DFT results

Within DFT-HSE06, the Si0.5Ge0.5/Si(111) heterojunction with Sn on an interfacial Ge or Si site (1.95×10¹⁴ per cm²) (remark: the alloy is an ordered stand-in) is found to have a segregation energy (from the interior of Si) of -0.04 eV, a segregation energy (from the interior of Si0.5Ge0.5) of -0.05 eV, a partition energy (inside Si0.5Ge0.5 less inside Si) of 0.01 eV and a shift of the band offsets (Si0.5Ge0.5 less Si) of 0.00 eV.
Ga-for-Si substitution at the C49-TiSi2(021)//Si(110) interface (1.19×10¹⁴ per cm²) was studied in DFT-HSE06 (remark: the contact is strongly strained; the reference site may not be converged; an idealized interface; the same calculation in r2SCAN failed its lab check), where its segregation energy (from the interior of Si) equals -1.21 eV, its segregation energy (from the interior of C49-TiSi2) equals -0.28 eV and its partition energy (inside C49-TiSi2 less inside Si) equals -0.92 eV.
substitutional Si on the Al or In site at the In0.5Al0.5As/InP(001) heterointerface (1.43×10¹⁴ per cm²) was studied in DFT-r2SCAN, where its segregation energy (from the interior of InP) equals -0.06 eV, its segregation energy (from the interior of In0.5Al0.5As) equals -0.27 eV and its partition energy (inside In0.5Al0.5As less inside InP) equals 0.21 eV.
substitutional C on the As or P site at the In0.5Ga0.5P/GaAs(001) heterointerface (1.56×10¹⁴ per cm²) was studied in DFT-HSE06, where its segregation energy (from the interior of GaAs) equals 0.02 eV, its segregation energy (from the interior of In0.5Ga0.5P) equals -0.25 eV and its partition energy (inside In0.5Ga0.5P less inside GaAs) equals 0.27 eV.
Within DFT-r2SCAN, As substituting for Si at the β-Si3N4/Si(111) interface (1.95×10¹⁴ per cm²) (remark: another sort of site lies lower; an idealized interface; this method failed its lab check) is found to have a segregation energy (from the interior of Si) of -0.29 eV, a segregation energy (from the interior of β-Si3N4) of -5.93 eV, a partition energy (inside β-Si3N4 less inside Si) of 5.64 eV and a potential step from the dopant (rise of Si3N4's bands against Si's) of 0.04 eV.
Within DFT-r2SCAN, P in place of Si at the interface of TiSi(101) on Si(001) (0.84×10¹⁴ per cm²) (remark: an idealized interface; this method failed its lab check) is found to have a segregation energy (from the interior of Si) of -0.91 eV, a segregation energy (from the interior of TiSi) of 0.00 eV and a shift of the electron barrier (doped less clean) of -0.01 eV.
Within DFT-r2SCAN, substitutional Mg on the Ga or In site at the In0.5Ga0.5As/InP(001) heterointerface (1.43×10¹⁴ per cm²) is found to have a segregation energy (from the interior of InP) of -0.13 eV, a segregation energy (from the interior of In0.5Ga0.5As) of 0.07 eV and a partition energy (inside In0.5Ga0.5As less inside InP) of -0.20 eV.
P-for-Si substitution at the C49-TiSi2(021)//Si(110) interface (1.19×10¹⁴ per cm²) was studied in DFT-r2SCAN (remark: the contact is strongly strained; the reference site may not be converged; an idealized interface; this method failed its lab check), where its segregation energy (from the interior of Si) equals -1.13 eV, its segregation energy (from the interior of C49-TiSi2) equals -0.61 eV and its partition energy (inside C49-TiSi2 less inside Si) equals -0.52 eV.
Within DFT-r2SCAN, CoSi(001)/Si(001) interface with As substituted for Si (0.67×10¹⁴ per cm²) (remark: a nearly equal site gives another shift; the contact is strongly strained; the reference site may not be converged; an idealized interface; this method failed its lab check) is found to have a segregation energy (from the interior of Si) of -0.74 eV and a segregation energy (from the interior of CoSi) of -2.03 eV.
Within DFT-HSE06, Zn_(Ga,In) at the TiN(001)/In0.5Ga0.5As(001) interface (1.44×10¹⁴ per cm²) (remark: an idealized interface; the same calculation in r2SCAN failed its lab check on Si and Ge) is found to have a segregation energy (from the interior of In0.5Ga0.5As) of -0.46 eV.
Within DFT-r2SCAN, Sb_N at the Pt(001)/GaN(0001) interface (0.71×10¹⁴ per cm²) (remark: a nearly equal site gives another shift; the reference site may not be converged; an idealized interface; this method failed its lab check on Si and Ge) is found to have a segregation energy (from the interior of GaN) of -4.87 eV.
Pd dopant on the interfacial Co site of the CoSi2(001)/Si0.5Ge0.5(001) contact (0.81×10¹⁴ per cm²) was studied in DFT-r2SCAN (remark: the contact is strongly strained; an idealized interface; this method failed its lab check), where its segregation energy (from the interior of CoSi2) equals 0.25 eV.
P in place of Si at the interface of Al(001) on Si(001) (0.42×10¹⁴ per cm²) was studied in DFT-r2SCAN (remark: the contact is strongly strained; the reference site may not be converged; an idealized interface; this method failed its lab check), where its segregation energy (from the interior of Si) equals -1.21 eV.
NiGe(212)/Ge(001) interface with Si substituted for Ge (1.55×10¹⁴ per cm²) was studied in DFT-r2SCAN (remark: the contact is strongly strained; an idealized interface; this method failed its lab check), where its segregation energy (from the interior of Ge) equals -0.41 eV, its segregation energy (from the interior of NiGe) equals -0.07 eV and its partition energy (inside NiGe less inside Ge) equals -0.34 eV.
substitutional Sb on the Ge or Si site at the SiO2/Si0.75Ge0.25(001) heterointerface (0.83×10¹⁴ per cm²) was studied in DFT-r2SCAN (remark: the reference site may not be converged; an idealized interface; this method failed its lab check), where its segregation energy (from the interior of Si0.75Ge0.25) equals 0.08 eV.
Se in place of N at the interface of Pt(311) on GaN(10-10) (0.67×10¹⁴ per cm²) was studied in DFT-r2SCAN (remark: the reference site may not be converged; an idealized interface; this method failed its lab check on Si and Ge), where its segregation energy (from the interior of GaN) equals -2.20 eV.
Within DFT-r2SCAN, interstitial Cu at the Si0.75Ge0.25/Si(110) interface (1.19×10¹⁴ per cm²) (remark: the alloy is an ordered stand-in) is found to have a segregation energy (from the interior of Si) of -0.02 eV, a segregation energy (from the interior of Si0.75Ge0.25) of -0.08 eV and a partition energy (inside Si0.75Ge0.25 less inside Si) of 0.07 eV.
Sn in place of Si at the interface of NiSi(101) on Si(111) (1.95×10¹⁴ per cm²) was studied in DFT-HSE06 (remark: an idealized interface; the same calculation in r2SCAN failed its lab check), where its segregation energy (from the interior of Si) equals -0.55 eV, its segregation energy (from the interior of NiSi) equals -0.95 eV, its partition energy (inside NiSi less inside Si) equals 0.40 eV and its shift of the electron barrier (doped less clean) equals -0.03 eV.
Within DFT-r2SCAN, the Si0.5Ge0.5/Si(001) heterojunction with Al on an interfacial Ge or Si site (1.69×10¹⁴ per cm²) (remark: the alloy is an ordered stand-in) is found to have a segregation energy (from the interior of Si) of -0.34 eV, a segregation energy (from the interior of Si0.5Ge0.5) of 0.06 eV and a partition energy (inside Si0.5Ge0.5 less inside Si) of -0.40 eV.
Al in place of Ga or In at the interface of In0.25Ga0.75N on GaN(0001) (2.85×10¹⁴ per cm²) was studied in DFT-r2SCAN, where its segregation energy (from the interior of GaN) equals -0.07 eV, its segregation energy (from the interior of In0.25Ga0.75N) equals 0.01 eV, its partition energy (inside In0.25Ga0.75N less inside GaN) equals -0.08 eV and its shift of the band offsets (In0.25Ga0.75N less GaN) equals 0.04 eV.
Within DFT-HSE06, O in place of As at the interface of NiAl(001) on GaAs(001) (1.56×10¹⁴ per cm²) (remark: an idealized interface; the same calculation in r2SCAN failed its lab check on Si and Ge) is found to have a segregation energy (from the interior of GaAs) of -2.05 eV.
C in place of Si at the interface of SiO2 on Si(111), abrupt model (1.95×10¹⁴ per cm²) was studied in DFT-r2SCAN (remark: an idealized interface; this method failed its lab check), where its segregation energy (from the interior of Si) equals -0.89 eV and its potential step from the dopant (rise of SiO2's bands against Si's) equals -0.21 eV.
Within DFT-HSE06, interstitial Na at the Si/Si0.75Ge0.25(001) interface (1.66×10¹⁴ per cm²) (remark: the alloy is an ordered stand-in) is found to have a segregation energy (from the interior of Si0.75Ge0.25) of 0.01 eV, a segregation energy (from the interior of Si) of -0.15 eV and a partition energy (inside Si less inside Si0.75Ge0.25) of 0.16 eV.
Within DFT-HSE06, SiO2/Si(110) abrupt interface with Ga substituted for Si (1.59×10¹⁴ per cm²) (remark: an idealized interface; this method failed its lab check) is found to have a segregation energy (from the interior of Si) of -0.07 eV.
W_Ti substitutional defect at the Si0.5Ge0.5(001)/C49-TiSi2(010) interface (1.62×10¹⁴ per cm²) was studied in DFT-HSE06 (remark: an idealized interface; the same calculation in r2SCAN failed its lab check), where its segregation energy (from the interior of C49-TiSi2) equals -0.88 eV and its shift of the electron barrier (doped less clean) equals -0.06 eV.
Within DFT-r2SCAN, Cu_i at the In0.5Al0.5As/In0.5Ga0.5As(001) heterointerface (0.72×10¹⁴ per cm²) is found to have a segregation energy (from the interior of In0.5Ga0.5As) of -0.01 eV and a segregation energy (from the interior of In0.5Al0.5As) of -0.03 eV.
Tl_Si at the GaP/Si(001) heterointerface (1.69×10¹⁴ per cm²) was studied in DFT-HSE06, where its segregation energy (from the interior of Si) equals -0.70 eV.
Within DFT-HSE06, Zr in place of Ga at the interface of Pt(110) on β-Ga2O3(100) (1.89×10¹⁴ per cm²) (remark: the reference site may not be converged; a lone dopant may differ; an idealized interface; the same calculation in r2SCAN failed its lab check on Si and Ge) is found to have a segregation energy (from the interior of β-Ga2O3) of -1.75 eV.
H_i at the In0.25Ga0.75N/GaN(0001) heterointerface (2.85×10¹⁴ per cm²) was studied in DFT-r2SCAN, where its segregation energy (from the interior of GaN) equals -0.57 eV, its segregation energy (from the interior of In0.25Ga0.75N) equals -0.04 eV and its partition energy (inside In0.25Ga0.75N less inside GaN) equals -0.53 eV.
Within DFT-r2SCAN, B substituting for Si at the Si(110)/SiO2 interface (graded model) (0.8×10¹⁴ per cm²) (remark: a nearly equal site gives another shift; an idealized interface; this method failed its lab check) is found to have a segregation energy (from the interior of Si) of -0.10 eV.
F interstitial at the NiSi/Si interface with NiSi(001) ∥ Si(001) (1.12×10¹⁴ per cm²) was studied in DFT-HSE06 (remark: another sort of site lies lower; a nearly equal site gives another shift; the contact is strongly strained; an idealized interface; the same calculation in r2SCAN failed its lab check), where its segregation energy (from the interior of Si) equals -2.06 eV, its segregation energy (from the interior of NiSi) equals -3.66 eV and its partition energy (inside NiSi less inside Si) equals 1.60 eV.
Within DFT-HSE06, H_i at the In0.5Ga0.5P/GaAs(001) heterointerface (1.56×10¹⁴ per cm²) is found to have a segregation energy (from the interior of GaAs) of -0.20 eV, a segregation energy (from the interior of In0.5Ga0.5P) of 0.09 eV, a partition energy (inside In0.5Ga0.5P less inside GaAs) of -0.29 eV and a shift of the band offsets (In0.5Ga0.5P less GaAs) of 0.02 eV.